O5 Ta2 (No. 65) ([001] axis strained by +4.5%, remaining dimensions unchanged) was studied in PET-OMat-S+D3(BJ) (machine-learned potential), where its E(ε) − E(0) equals 54.87 meV per atom and its tension-positive uniaxial stress equals 26.00 GPa.

Within r²SCAN+rVV10, Ge1 O3 Sn1 (No. 12) ((001)-plane biaxial strain: -1.5%) (remark: doubtful) is found to have an effective mass of electrons of 0.27 mₑ.